compound, space group, case, functional, remark, result
GaNi6Fe, P4/mmm, -, PBEsol, -, density of states within about 0.4 eV of the Fermi level 0.840 states/eV per atom; spin polarisation near the Fermi level -31.58 %; largest spin moment on one atom 2.767 μB; magnetocrystalline anisotropy (positive for an easy axis) 0.006 meV/atom; magnetocrystalline anisotropy per volume (positive for an easy axis) 0.085 MJ/m³; orbital moment of the most magnetic element 0.049 μB
CuScOS (101) surface, P4/nmm, 16.5 Å film, LDA, -, surface energy 0.74 J/m2
LuY3Si4, Cm, -, PET-MAD-S 1.6 (machine-learned potential), -, volume 21.2 Å³/atom
ZnInAlTe4, I-4, "Hg substituting for In, 1 in 5", r2SCAN, -, calculated widest gap near the Fermi level 1.504 eV; calculated gap between filled and empty levels 0.000 eV
HfTiSi, Pnma, "(010) surface, 7.3 Å film", HSE06, doubtful: it includes the strain energy of another functional's geometry, surface energy 2.36 J/m2
Th3P4-type Pa3As4, -, -, r2SCAN, -, lattice constant a 8.562 Å
AuRbSeS2 (110) surface, C2/c, 10.9 Å film, WC, -, electron affinity 3.55 eV
GaInP2 (110) surface, Pmc21, 10.3 Å film, HSE06, -, electron affinity 3.53 eV
Al5Cr, C2/c, "chromium-site molybdenum (Mo_Cr), 1 in 6", LDA, doubtful: it includes the strain energy of another functional's geometry, substitution energy -0.87 eV
Sn5SiGe6, P1, "tin-site lead (Pb_Sn) (next to 3 Ge and 1 Sn), 1 in 10", rev-vdW-DF2, doubtful: it includes the strain energy of another functional's geometry, substitution energy 0.52 eV
PtRu6Nb5, Immm, -, OFR2, doubtful: it includes the strain energy of another functional's geometry, energy of formation -0.27 eV/atom
RuLaAsO (100) surface, P4/nmm, 4.1 Å film, r2SCAN, -, mean distance to the nearest neighbour 2.310 Å; distance between the film's outermost nuclei 2.627 Å; shortest distance between two atoms 2.270 Å
niobium diboride, P-3m1, "boron-site chlorine (Cl_B), 1 in 36", PBEsol, -, density of states within about 0.4 eV of the Fermi level 0.338 states/eV per atom
CuLi5O4, -, "(100)-oriented slab, about 10 Å thick (on the ordered crystal's own axes), with Na for the outermost Li", HSE06, -, electron affinity 0.75 eV
Zr3Ti2Pt, Cmmm, -, r2SCAN, -, mean distance from Zr to its 14 nearest neighbours 3.139 Å
MnCuSrSe3 (010) surface, P21/m, 3.9 Å film, PBEsol, -, mean distance to the nearest neighbour 2.469 Å; distance between the film's outermost nuclei 3.138 Å; shortest distance between two atoms 2.295 Å
Zr2FePtSb2, I-42d, "neutral Fe interstitial, 24-atom cell", TASK, "doubtful: the run may have ended in a false, metastable or unconverged electronic or spin state", calculated gap between filled and empty levels 0.045 eV
Pt9NbZr2, P4/mmm, -, r2SCAN+rVV10, "doubtful: the average over energy may be far from the value at the Fermi level itself, and can even change the other way", density of states within about 0.4 eV of the Fermi level 0.629 states/eV per atom
HfGaAl, P4/nmm, "(001) surface, 7.0 Å film", HSE06, doubtful: it includes the strain energy of another functional's geometry, surface energy 1.72 J/m2
Al5GaN6, P3m1, "neutral nitrogen vacancy (V_N) (site 6 of 6), 48-atom cell, from the pure elements", PBEsol, -, defect formation energy 5.80 eV
Nb5Si3, P63/mcm, "Cd substituting for Nb (8-fold site), 1 in 20", HSE12s, -, density of states within about 0.4 eV of the Fermi level 0.495 states/eV per atom
CoNbSi (001) surface, P4/nmm, 18.5 Å film, vdW-DF-cx, doubtful: it includes the strain energy of another functional's geometry, surface energy 2.78 J/m2
In2CuPd3 (110) surface, P4/mmm, 6.9 Å film, r2SCAN+SOC, -, calculated band gap 0.00 eV
InAuPdY (110) surface, F-43m, 4.8 Å film, r2SCAN, -, mean distance to the nearest neighbour 2.783 Å; distance between the film's outermost nuclei 2.560 Å; shortest distance between two atoms 2.691 Å